Relaxed structures from a DFT study of interstitial C near the interface of nitrided SiO2 on the polar faces of 4H-SiC

They can include metastable forms and reference structures, such as a clean host or a free molecule. Learned potentials proposed many of the starting structures, and made any amorphous part.

A periodic cell (C84H3N13O62Si122, charge +1, net moment 1 μB), relaxed in r2SCAN:
284
Lattice="11.0972 0 0 -0.4268 11.089 0 -0.4669 -0.38 26.8402" pbc="T T T"
C 7.998 0.718 0.523
C 2.035 2.072 0.693
C 6.356 6.536 0.73
C 3.298 7.303 0.677
C 0.224 7.965 0.666
C 10.144 2.955 0.769
C 1.227 5.073 0.847
N 5.419 9.585 0.85
N 5.018 1.395 0.905
N 7.106 3.627 0.946
N 8.389 8.806 0.869
N 2.467 10.266 0.93
N 10.565 10.981 0.87
N 4.203 4.301 0.952
N 9.266 5.85 0.978
Si 7.118 10.026 1.227
Si 1.592 0.338 1.337
Si 9.75 1.145 1.266
Si 6.694 1.92 1.317
Si 3.763 2.604 1.328
Si 5.039 7.871 1.254
Si 2.009 8.567 1.313
Si 10.064 9.304 1.27
Si 4.153 10.775 1.339
Si 0.776 3.346 1.401
Si 8.793 4.162 1.386
Si 5.853 4.799 1.4
Si 2.955 5.53 1.406
Si -0.143 6.269 1.442
Si 8.063 7.097 1.377
C 1.594 0.391 3.236
C 9.711 1.138 3.169
C 6.728 1.879 3.223
C 3.717 2.605 3.229
C 5.004 7.794 3.179
C 2.008 8.514 3.217
C 10.141 9.254 3.193
C 7.144 10.043 3.167
C 4.158 10.752 3.235
C 0.759 3.347 3.276
C 8.852 4.12 3.253
C 5.867 4.857 3.269
C 2.892 5.577 3.279
C -0.104 6.307 3.298
C 7.994 7.075 3.259
Si 6.293 0.149 3.846
Si 8.461 2.379 3.8
Si 5.421 3.125 3.833
Si 6.71 8.31 3.838
Si 3.723 9.026 3.847
Si 8.853 10.499 3.818
Si 3.301 0.885 3.872
Si 0.317 1.616 3.863
Si 2.465 3.842 3.897
Si 10.567 4.582 3.893
Si 7.57 5.346 3.887
Si 4.59 6.087 3.879
Si 1.605 6.803 3.889
Si 9.704 7.554 3.885
Si 0.736 9.752 3.857
C 8.506 2.389 5.672
C 5.421 3.144 5.722
C 8.849 10.487 5.737
C 6.304 0.172 5.778
C 3.303 0.889 5.778
C 0.315 1.613 5.767
C 2.464 3.84 5.794
C 10.575 4.591 5.779
C 7.567 5.336 5.779
C 4.58 6.093 5.771
C 1.603 6.806 5.785
C 9.699 7.548 5.779
C 6.701 8.294 5.754
C 3.726 9.034 5.765
C 0.739 9.747 5.763
Si 6.784 1.947 6.123
Si 1.593 0.378 6.388
Si 9.704 1.112 6.364
Si 3.745 2.604 6.403
Si 0.746 3.343 6.394
Si 8.867 4.114 6.364
Si 5.85 4.869 6.388
Si 2.883 5.574 6.404
Si -0.111 6.321 6.394
Si 7.989 7.06 6.401
Si 4.998 7.808 6.404
Si 2.02 8.526 6.409
Si 10.13 9.264 6.398
Si 7.15 10 6.391
Si 4.152 10.758 6.409
C 6.834 2.376 7.901
C 1.582 0.368 8.277
C 9.662 1.092 8.264
C 3.751 2.6 8.305
C 0.724 3.333 8.282
C 8.871 4.126 8.254
C 5.802 4.932 8.29
C 2.872 5.56 8.29
C -0.119 6.318 8.277
C 7.989 7.021 8.302
C 4.973 7.804 8.303
C 1.999 8.501 8.314
C 10.125 9.255 8.302
C 7.145 9.886 8.292
C 4.1 10.698 8.321
C 6.577 1.362 8.697
Si -0.111 -0.112 8.934
Si 2.018 2.087 8.894
Si 10.078 2.829 8.873
Si 7.151 3.861 8.926
Si 1.159 5.094 8.89
Si 9.298 5.824 8.93
Si 6.254 6.61 8.946
Si 8.435 8.713 8.941
Si 8.09 0.4 9.025
Si 4.136 4.341 8.963
Si 3.279 7.277 8.959
Si 0.296 8.02 8.953
Si 5.407 9.487 8.961
Si 2.396 10.207 8.965
Si 4.799 1.273 9.111
C 10.07 2.826 10.721
C -0.115 -0.103 10.843
C 2.025 2.068 10.759
C 7.116 3.601 10.793
C 1.154 5.101 10.754
C 9.265 5.794 10.832
C 6.264 6.551 10.843
C 8.411 8.763 10.839
C 8.005 0.594 10.886
C 4.913 1.348 10.949
C 4.132 4.323 10.871
C 3.27 7.267 10.868
C 0.271 8.01 10.864
C 5.402 9.487 10.865
C 2.405 10.216 10.879
Si 0.715 3.334 11.168
Si 6.677 1.86 11.43
Si 8.855 4.058 11.442
Si 1.579 0.389 11.522
Si 9.719 1.137 11.471
Si 3.659 2.612 11.526
Si 5.846 4.826 11.491
Si 2.83 5.54 11.505
Si -0.129 6.271 11.501
Si 7.983 7.038 11.452
Si 4.972 7.748 11.512
Si 1.97 8.484 11.507
Si 10.113 9.272 11.49
Si 7.111 9.965 11.498
Si 4.108 10.697 11.525
C 0.721 3.325 12.892
C 6.674 1.881 13.305
C 7.988 7.05 13.313
C 9.721 1.166 13.357
C 3.663 2.618 13.418
C 8.884 4.044 13.356
C 5.894 4.827 13.399
C 2.81 5.502 13.44
C 4.957 7.716 13.43
C 1.957 8.479 13.388
C 10.104 9.308 13.397
C 7.101 9.993 13.374
C 4.121 10.697 13.398
C 1.581 0.413 13.513
C -0.14 6.248 13.452
Si 0.348 1.838 13.925
Si 8.394 2.354 13.936
Si 2.191 3.741 13.924
Si -0.392 4.38 13.915
Si 7.652 5.325 13.938
Si 6.246 0.155 13.969
Si 3.32 0.884 14.046
Si 5.413 3.125 14.009
Si 9.666 7.578 13.973
Si 6.688 8.248 14
Si 3.671 8.969 13.963
Si 8.798 10.547 13.97
Si 4.538 5.957 14.07
Si 1.554 6.73 14.104
Si 0.709 9.737 14.093
C 0.71 3.303 15.216
O 7.948 5.443 15.549
H 6.697 8.228 15.48
O 8.381 2.194 15.574
O 3.478 8.924 15.582
O 8.551 10.741 15.601
N 6.298 0.415 15.705
O 3.632 0.969 15.666
O 4.545 5.676 15.705
N 9.493 7.774 15.681
N 5.38 3.104 15.766
N 0.727 9.423 15.836
N 1.622 6.79 15.877
Si 7.92 0.759 16.215
Si 5.057 1.468 16.32
H 0.689 3.279 16.305
Si 2.121 8.43 16.324
Si 8.979 6.316 16.448
Si 5.01 4.497 16.749
O 10.351 5.441 16.71
Si -0.635 8.774 16.718
Si 0.603 6.25 17.196
O 6.122 5.175 17.723
O 0.021 7.681 17.737
O 7.911 0.877 17.79
O 3.907 3.933 17.835
O 8.218 6.773 17.765
O 2.584 8.415 17.846
O 9.741 9.688 17.839
O 4.914 1.526 17.933
Si 6.87 6.351 18.541
O 1.162 5.653 18.614
O 5.954 7.678 18.698
O 0.293 0.642 18.816
Si 3.997 2.6 18.771
O 2.519 1.992 18.982
Si 10.011 10.474 19.224
Si 7.622 0.393 19.299
O 6.035 10.342 19.34
Si 2.471 8.854 19.384
O 2.084 10.423 19.39
Si 1.725 0.739 19.577
O 9.012 -0.219 19.805
Si 5.539 8.838 19.755
O 7.435 5.81 19.946
Si 0.687 6.372 20.034
O 3.951 8.775 20.013
O 10.146 6.218 20.115
O 1.432 7.833 20.11
O 7.407 1.746 20.151
O 4.636 2.838 20.224
O -0.375 9.802 20.555
Si 8.81 5.528 20.757
O 8.933 3.901 20.876
O 1.405 0.866 21.174
O 6.235 8.44 21.152
Si 7.926 2.717 21.352
O 1.201 5.636 21.388
Si 5.135 2.63 21.744
Si 0.209 10.664 21.825
O 6.557 3.389 21.925
O 5.429 1.08 22.142
O 8.585 6.162 22.216
O 7.582 10.439 22.153
O 8.67 1.84 22.498
Si 6.604 9.212 22.506
O 3.987 3.135 22.749
O 10.525 0.02 22.776
O 1.271 9.9 22.786
Si 8.974 0.326 22.991
Si 1.304 5.786 22.989
O 5.303 9.814 23.247
O 2.363 6.926 23.426
Si 5.276 0.246 23.52
Si 7.737 6.629 23.486
O 7.345 8.183 23.465
O 1.834 4.384 23.567
O 6.403 5.723 23.646
O -0.089 6.15 23.716
O 3.718 0.233 23.866
Si 3.194 3.674 24.036
Si 2.038 10.359 24.144
O 8.626 0.015 24.562
O 4.597 7.332 24.694
O 6.14 0.883 24.76
O 4.212 4.691 24.779
Si 5.306 5.876 24.81
O 8.642 6.544 24.806
Si 2.998 7.532 24.773
O 2.572 9.063 24.927
O 1.506 0.133 25.112
O 2.666 2.539 25.065
Si 10.136 6.066 25.074
O -0.043 2.168 25.178
O 8.277 2.382 25.328
O 9.998 4.482 25.441
Si 7.604 0.88 25.484
Si 1.431 1.659 25.653
Si 9.747 2.923 25.785
O 2.532 6.707 26.105
O -0.272 7.159 26.101
O 6.153 5.88 26.185
H 0.805 4.699 26.596

A periodic cell (C84H3N13O62Si122, charge +1, net moment 1 μB), relaxed in r2SCAN:
284
Lattice="11.0972 0 0 -0.4268 11.089 0 -0.4669 -0.38 26.8402" pbc="T T T"
C 7.995 0.771 0.552
C 2.054 2.11 0.723
C 3.294 7.334 0.667
C 0.219 7.998 0.669
C 10.152 2.985 0.78
C 1.229 5.099 0.841
C 6.358 6.565 0.767
N 8.394 8.86 0.843
N 5.423 9.638 0.83
N 5.024 1.435 0.937
N 2.467 10.301 0.94
N 10.563 11.031 0.889
N 7.098 3.67 1.037
N 4.232 4.338 1.034
N 9.268 5.871 0.982
Si 5.038 7.927 1.218
Si 7.12 10.075 1.228
Si 9.745 1.189 1.301
Si 8.082 7.152 1.346
Si 2.006 8.601 1.316
Si 10.066 9.35 1.271
Si 1.595 0.376 1.359
Si 6.689 1.953 1.377
Si 3.782 2.632 1.387
Si 0.784 3.376 1.418
Si 8.813 4.18 1.405
Si 2.945 5.566 1.402
Si -0.139 6.298 1.446
Si 4.153 10.813 1.351
Si 5.861 4.833 1.489
C 5.007 7.866 3.123
C 1.591 0.423 3.247
C 9.697 1.182 3.21
C 8.02 7.149 3.209
C 2.003 8.541 3.218
C 10.145 9.297 3.188
C 7.146 10.083 3.162
C 4.155 10.79 3.242
C 6.715 1.905 3.281
C 3.74 2.635 3.297
C 0.771 3.373 3.288
C 8.881 4.113 3.265
C 2.861 5.603 3.26
C -0.109 6.329 3.302
C 5.882 4.908 3.499
Si 7.722 5.431 3.824
Si 4.499 6.225 3.805
Si 6.719 8.358 3.82
Si 3.712 9.074 3.847
Si 8.855 10.533 3.836
Si 6.29 0.169 3.886
Si 3.29 0.903 3.904
Si 0.313 1.644 3.886
Si 8.423 2.389 3.898
Si 2.469 3.864 3.923
Si 10.583 4.598 3.921
Si 1.59 6.834 3.903
Si 9.725 7.605 3.884
Si 0.735 9.784 3.867
Si 5.431 3.084 3.999
C 4.486 6.307 5.646
Si 5.977 5.312 5.654
C 7.764 5.483 5.662
C 6.716 8.312 5.737
C 8.849 10.512 5.745
C 6.289 0.114 5.781
C 3.264 0.873 5.792
C 0.308 1.633 5.778
C 8.403 2.379 5.79
C 2.477 3.856 5.803
C 10.562 4.588 5.799
C 1.599 6.81 5.792
C 9.741 7.603 5.772
C 3.699 9.079 5.755
C 0.736 9.761 5.764
C 5.402 2.949 5.983
Si 1.571 0.376 6.406
Si 9.699 1.135 6.4
Si 0.747 3.357 6.416
Si 8.835 4.108 6.404
Si 2.9 5.586 6.411
Si -0.114 6.328 6.407
Si 8.055 7.141 6.398
Si 4.987 7.904 6.396
Si 2.012 8.536 6.417
Si 10.142 9.298 6.41
Si 7.152 10.007 6.402
Si 4.135 10.762 6.422
Si 6.744 1.779 6.476
Si 3.663 2.552 6.473
C 5.679 4.159 6.876
C 1.573 0.345 8.285
C 9.691 1.094 8.278
C 6.723 1.798 8.346
C 3.695 2.554 8.333
C 0.735 3.328 8.293
C 8.811 4.08 8.272
C 5.802 4.618 8.31
C 2.897 5.546 8.286
C -0.131 6.302 8.28
C 7.983 7.02 8.277
C 4.995 7.756 8.275
C 2.009 8.501 8.313
C 10.117 9.25 8.302
C 7.136 9.968 8.295
C 4.141 10.707 8.314
Si -0.121 -0.122 8.946
Si 2.008 2.047 8.92
Si 10.09 2.829 8.87
Si 1.166 5.086 8.889
Si 9.268 5.788 8.929
Si 6.259 6.47 8.866
Si 8.41 8.746 8.941
Si 5.429 9.471 8.947
Si 8.001 0.586 8.961
Si 4.993 1.333 8.969
Si 7.151 3.513 8.983
Si 4.097 4.265 8.998
Si 3.29 7.264 8.95
Si 0.293 8.012 8.952
Si 2.428 10.22 8.962
C 10.082 2.816 10.72
C -0.114 -0.12 10.847
C 7.993 0.598 10.85
C 2.03 2.04 10.772
C 1.163 5.087 10.751
C 9.27 5.776 10.828
C 6.266 6.489 10.785
C 8.41 8.747 10.829
C 5.415 9.455 10.843
C 4.99 1.34 10.855
C 7.147 3.557 10.859
C 4.127 4.295 10.885
C 3.276 7.247 10.854
C 0.278 7.998 10.857
C 2.421 10.209 10.871
Si 0.726 3.316 11.169
Si 7.98 7.012 11.424
Si 1.583 0.368 11.522
Si 9.71 1.121 11.454
Si 6.702 1.836 11.469
Si 3.692 2.567 11.492
Si 8.869 4.041 11.458
Si 5.859 4.783 11.483
Si 2.836 5.52 11.506
Si -0.124 6.257 11.493
Si 4.987 7.714 11.476
Si 1.983 8.473 11.492
Si 10.113 9.255 11.483
Si 7.12 9.966 11.469
Si 4.139 10.697 11.477
C 0.729 3.312 12.892
C 9.725 1.15 13.348
C 6.683 1.855 13.331
C 7.989 7.03 13.291
C 3.683 2.584 13.393
C 8.901 4.03 13.373
C 5.9 4.806 13.394
C 2.819 5.483 13.438
C -0.134 6.233 13.447
C 4.968 7.692 13.4
C 1.965 8.461 13.373
C 10.108 9.289 13.389
C 7.108 9.98 13.353
C 4.136 10.684 13.365
C 1.589 0.392 13.507
Si 0.356 1.819 13.917
Si 8.406 2.336 13.944
Si 2.209 3.715 13.909
Si -0.377 4.364 13.922
Si 7.656 5.309 13.933
Si 3.683 8.952 13.931
Si 6.254 0.131 13.969
Si 3.332 0.859 14.028
Si 5.421 3.103 14.006
Si 9.668 7.562 13.962
Si 6.693 8.233 13.973
Si 8.802 10.53 13.958
Si 4.549 5.939 14.059
Si 1.561 6.712 14.094
Si 0.715 9.719 14.08
C 0.733 3.281 15.214
O 7.938 5.444 15.547
H 6.697 8.215 15.454
O 8.393 2.171 15.582
O 3.491 8.903 15.554
O 8.554 10.717 15.593
N 6.303 0.387 15.711
O 3.642 0.942 15.65
O 4.555 5.665 15.698
N 9.494 7.765 15.673
N 5.379 3.087 15.765
N 0.737 9.406 15.824
N 1.626 6.774 15.87
Si 7.926 0.734 16.212
Si 5.06 1.447 16.313
H 0.72 3.254 16.303
Si 2.134 8.414 16.302
Si 8.975 6.311 16.442
Si 5.013 4.486 16.743
O 10.346 5.431 16.704
Si -0.627 8.765 16.708
Si 0.601 6.238 17.185
O 6.117 5.17 17.728
O 0.021 7.668 17.728
O 7.924 0.856 17.79
O 3.909 3.924 17.832
O 8.214 6.769 17.762
O 2.595 8.404 17.828
O 9.771 9.687 17.839
O 4.905 1.509 17.927
Si 6.866 6.35 18.538
O 1.152 5.644 18.613
O 5.947 7.675 18.71
Si 3.987 2.585 18.758
O 0.255 0.66 18.854
O 2.504 1.987 18.965
Si 10.002 10.463 19.235
Si 7.616 0.372 19.291
O 6.008 10.344 19.333
Si 2.458 8.853 19.359
O 2.051 10.418 19.352
Si 1.71 0.74 19.571
Si 5.52 8.841 19.755
O 8.558 10.806 19.806
O 7.43 5.817 19.95
Si 0.679 6.375 20.025
O 3.931 8.782 20.009
O 10.139 6.217 20.128
O 1.419 7.838 20.092
O 7.415 1.724 20.152
O 4.617 2.809 20.221
O -0.381 9.809 20.579
Si 8.802 5.52 20.756
O 8.927 3.892 20.862
O 1.431 0.859 21.179
O 6.209 8.464 21.163
Si 7.918 2.712 21.343
O 1.204 5.656 21.388
Si 5.125 2.626 21.738
Si 0.211 10.678 21.838
O 6.546 3.391 21.903
O 5.43 1.083 22.16
O 8.571 6.125 22.232
O 7.596 10.434 22.186
O 8.65 1.85 22.512
Si 6.6 9.217 22.519
O 3.984 3.142 22.748
O 10.531 0.059 22.788
O 1.26 9.914 22.817
Si 8.976 0.344 23.011
Si 1.312 5.803 22.985
O 5.316 9.826 23.287
O 2.4 6.921 23.427
Si 5.28 0.258 23.542
Si 7.728 6.614 23.495
O 7.328 8.164 23.461
O 1.82 4.389 23.561
O 6.398 5.707 23.692
O -0.072 6.189 23.723
O 3.721 0.243 23.89
Si 3.181 3.679 24.028
Si 2.04 10.371 24.166
O 8.631 0.054 24.589
O 6.14 0.911 24.781
O 4.186 4.696 24.788
Si 5.298 5.857 24.85
O 8.639 6.548 24.814
O 4.609 7.327 24.773
Si 3.005 7.536 24.783
O 2.581 9.067 24.935
O 2.665 2.553 25.073
Si 10.143 6.09 25.073
O 1.519 0.144 25.151
O -0.037 2.176 25.206
O 8.273 2.424 25.352
O 10.02 4.503 25.44
Si 7.602 0.92 25.504
Si 1.442 1.674 25.678
Si 9.755 2.948 25.796
O 2.499 6.718 26.106
O -0.283 7.189 26.107
O 6.117 5.789 26.245
H 0.792 4.713 26.591

A periodic cell (C84H3N13O62Si122, charge +1, net moment 1 μB), relaxed in r2SCAN:
284
Lattice="11.0972 0 0 -0.4268 11.089 0 -0.4669 -0.38 26.8402" pbc="T T T"
C 7.99 0.677 0.498
C 2.018 2.05 0.706
C 6.339 6.506 0.747
C 3.28 7.28 0.689
C 0.203 7.938 0.68
C 10.126 2.929 0.783
N 4.979 1.359 0.869
C 1.21 5.05 0.862
N 8.371 8.771 0.882
N 5.398 9.555 0.857
N 2.436 10.238 0.937
N 10.538 10.959 0.888
N 7.087 3.591 0.951
N 4.188 4.274 0.964
N 9.246 5.815 1.002
Si 7.1 9.991 1.229
Si 1.568 0.317 1.347
Si 9.722 1.124 1.279
Si 6.667 1.864 1.256
Si 3.75 2.576 1.335
Si 5.022 7.841 1.268
Si 1.985 8.539 1.324
Si 10.041 9.277 1.284
Si 4.125 10.744 1.334
Si 0.759 3.323 1.414
Si 8.773 4.127 1.406
Si 5.838 4.768 1.412
Si 2.94 5.506 1.417
Si 8.045 7.063 1.404
Si -0.163 6.241 1.458
C 6.695 1.764 3.12
C 1.569 0.375 3.247
C 9.67 1.127 3.196
C 3.731 2.58 3.246
C 4.989 7.764 3.194
C 1.983 8.488 3.227
C 10.119 9.234 3.206
C 7.127 10.001 3.175
C 4.126 10.715 3.235
C 0.751 3.327 3.291
C 8.839 4.082 3.284
C 5.85 4.829 3.288
C 2.879 5.556 3.292
C -0.124 6.282 3.314
C 7.977 7.036 3.283
Si 6.265 0.102 3.827
Si 8.357 2.357 3.796
Si 5.491 3.072 3.816
Si 6.7 8.277 3.85
Si 8.828 10.481 3.825
Si 3.284 0.864 3.87
Si 0.282 1.602 3.866
Si 2.47 3.816 3.896
Si 10.552 4.555 3.908
Si 7.551 5.296 3.933
Si 4.578 6.056 3.892
Si 1.586 6.778 3.901
Si 9.683 7.533 3.899
Si 3.7 8.992 3.85
Si 0.715 9.734 3.864
C 6.978 3.033 5.208
C 8.816 10.484 5.747
C 6.251 0.096 5.765
C 3.284 0.871 5.779
C 0.252 1.622 5.772
C 8.324 2.422 5.782
C 5.521 3.121 5.811
C 2.488 3.821 5.792
C 10.571 4.583 5.797
C 7.575 5.385 5.829
C 4.575 6.08 5.79
C 1.59 6.789 5.797
C 9.696 7.554 5.793
C 6.688 8.285 5.769
C 3.699 8.998 5.767
C 0.723 9.743 5.77
Si 1.559 0.375 6.397
Si 9.662 1.084 6.41
Si 3.728 2.566 6.429
Si 0.745 3.338 6.409
Si 8.868 4.169 6.439
Si 2.879 5.566 6.418
Si -0.12 6.322 6.413
Si 7.992 7.094 6.433
Si 4.989 7.796 6.42
Si 2 8.512 6.421
Si 10.12 9.268 6.412
Si 7.125 9.975 6.41
Si 4.108 10.704 6.415
Si 5.864 4.917 6.461
Si 6.65 1.678 6.562
C 1.58 0.376 8.277
C 9.675 1.117 8.277
C 3.744 2.607 8.295
C 0.739 3.344 8.287
C 8.831 4.104 8.295
C 5.851 4.838 8.33
C 2.879 5.567 8.296
C -0.132 6.319 8.291
C 7.985 7.065 8.325
C 4.991 7.785 8.313
C 2.003 8.517 8.321
C 10.117 9.274 8.308
C 7.123 10.001 8.307
C 4.133 10.73 8.313
C 6.701 1.858 8.367
Si -0.116 -0.097 8.944
Si 2.031 2.087 8.896
Si 10.098 2.85 8.878
Si 1.164 5.106 8.899
Si 7.996 0.616 8.975
Si 4.974 1.359 8.98
Si 7.136 3.618 8.958
Si 4.143 4.339 8.963
Si 9.272 5.827 8.953
Si 6.277 6.569 8.966
Si 3.286 7.287 8.965
Si 0.291 8.032 8.961
Si 8.415 8.784 8.958
Si 5.416 9.498 8.961
Si 2.421 10.239 8.963
C 10.088 2.844 10.724
C -0.109 -0.085 10.846
C 2.046 2.078 10.755
C 7.139 3.605 10.841
C 1.165 5.115 10.758
C 9.273 5.812 10.848
C 8.415 8.791 10.847
C 7.99 0.639 10.854
C 4.989 1.372 10.856
C 4.148 4.336 10.866
C 6.276 6.557 10.854
C 3.28 7.279 10.87
C 0.279 8.028 10.867
C 5.413 9.493 10.857
C 2.422 10.238 10.872
Si 0.734 3.345 11.168
Si 1.591 0.404 11.518
Si 9.714 1.154 11.459
Si 6.7 1.881 11.465
Si 3.702 2.611 11.485
Si 8.869 4.074 11.457
Si 5.865 4.833 11.498
Si 2.844 5.55 11.506
Si -0.118 6.287 11.506
Si 7.991 7.059 11.458
Si 4.984 7.76 11.512
Si 1.984 8.504 11.502
Si 10.12 9.291 11.493
Si 7.118 10.004 11.48
Si 4.137 10.73 11.485
C 0.736 3.337 12.891
C 6.685 1.893 13.326
C 7.999 7.068 13.317
C 9.728 1.18 13.35
C 3.689 2.62 13.387
C 8.903 4.059 13.371
C 5.905 4.841 13.406
C 2.826 5.512 13.439
C 4.969 7.732 13.429
C 1.969 8.495 13.383
C 10.115 9.322 13.398
C 7.11 10.016 13.361
C 4.137 10.72 13.369
C 1.594 0.426 13.505
C -0.126 6.262 13.455
Si 0.361 1.848 13.918
Si 8.408 2.368 13.946
Si 2.214 3.746 13.909
Si -0.371 4.393 13.921
Si 7.664 5.34 13.943
Si 3.684 8.992 13.948
Si 6.256 0.168 13.969
Si 3.335 0.897 14.027
Si 5.424 3.137 14.01
Si 9.679 7.593 13.975
Si 6.699 8.271 13.994
Si 8.806 10.562 13.965
Si 4.552 5.972 14.073
Si 1.569 6.743 14.101
Si 0.72 9.752 14.089
C 0.738 3.308 15.213
H 6.709 8.262 15.474
O 3.641 0.979 15.649
O 8.392 2.2 15.583
O 7.957 5.461 15.554
O 3.489 8.955 15.569
O 8.557 10.748 15.596
N 6.303 0.419 15.708
O 4.554 5.69 15.71
N 9.505 7.788 15.683
N 5.378 3.113 15.765
N 0.739 9.438 15.833
N 1.639 6.807 15.874
Si 7.926 0.763 16.216
Si 5.06 1.475 16.316
H 0.723 3.283 16.302
Si 2.138 8.449 16.315
Si 8.993 6.329 16.449
O 10.368 5.455 16.702
Si -0.621 8.787 16.716
Si 5.016 4.506 16.75
Si 0.619 6.265 17.192
O 6.137 5.175 17.72
O 0.035 7.695 17.735
O 7.921 0.875 17.791
O 3.916 3.943 17.841
O 8.235 6.778 17.771
O 2.6 8.427 17.838
O 9.752 9.7 17.835
O 4.914 1.532 17.93
Si 6.883 6.352 18.537
O 1.169 5.661 18.613
O 5.961 7.677 18.689
O 0.301 0.65 18.824
Si 4.003 2.606 18.771
O 2.525 1.999 18.983
Si 10.02 10.48 19.224
Si 7.629 0.39 19.298
O 6.043 10.338 19.339
Si 2.481 8.857 19.378
O 2.094 10.427 19.386
Si 1.736 0.743 19.578
Si 5.547 8.833 19.748
O 9.021 -0.218 19.807
O 7.441 5.81 19.945
Si 0.692 6.377 20.034
O 3.959 8.774 20.01
O 7.408 1.742 20.15
O 10.151 6.218 20.12
O 1.443 7.836 20.105
O 4.638 2.838 20.228
O -0.363 9.801 20.551
Si 8.814 5.524 20.757
O 8.935 3.896 20.874
O 6.245 8.426 21.142
O 1.423 0.86 21.178
Si 7.928 2.712 21.351
O 1.202 5.643 21.391
Si 5.137 2.621 21.747
Si 0.222 10.659 21.822
O 6.56 3.38 21.93
O 5.43 1.068 22.136
O 7.586 10.425 22.146
O 8.581 6.147 22.221
O 8.672 1.829 22.494
Si 6.607 9.198 22.498
O 10.534 0.019 22.765
O 3.995 3.117 22.762
O 1.274 9.89 22.789
Si 8.981 0.314 22.978
Si 1.301 5.775 22.993
O 5.3 9.797 23.23
O 2.356 6.915 23.441
Si 5.277 0.228 23.51
Si 7.731 6.615 23.489
O 7.341 8.17 23.463
O 1.836 4.368 23.556
O 6.395 5.712 23.658
O -0.092 6.124 23.728
O 3.72 0.221 23.866
Si 3.191 3.659 24.041
Si 2.04 10.348 24.148
O 8.64 -0.008 24.548
O 4.591 7.317 24.715
O 6.148 0.854 24.75
O 4.204 4.678 24.791
Si 5.301 5.86 24.824
O 8.634 6.528 24.809
Si 2.992 7.519 24.787
O 2.573 9.054 24.935
O 1.507 0.122 25.117
O 2.655 2.53 25.074
Si 10.126 6.045 25.081
O -0.051 2.152 25.194
O 8.272 2.353 25.331
Si 7.613 0.845 25.471
O 9.982 4.463 25.457
Si 1.425 1.644 25.663
Si 9.735 2.902 25.798
O 2.516 6.695 26.116
O -0.289 7.135 26.115
O 6.144 5.858 26.202
H 0.787 4.678 26.611
